- LaScPb (space group No. 139): LDA+SOC (remark: doubtful: it includes the strain energy of another functional's geometry) formation energy per atom -0.49 eV per atom
- ordered Hf0.5Ti0.5Se2 (space group No. 11): r2SCAN meta-GGA calculated E_gap 0.61 eV
- double perovskite barium magnesium tungstate (space group No. 225), biaxially strained by +0.8% in the (001) plane: DFT (PBEsol) D_calc 7.241 g/cm³, mean nearest-neighbour (NN) spacing 2.134 Å, minimum first-shell coordination distance d_min of W 1.930 Å, distance from W to its farthest first-shell neighbor 1.939 Å, ε_⊥ (normal to the (001) plane) -0.631 %
- GaAlO3 (space group R-3c), on the lattice of InAlO3: DFT (PBE) m_e* 0.25 m_0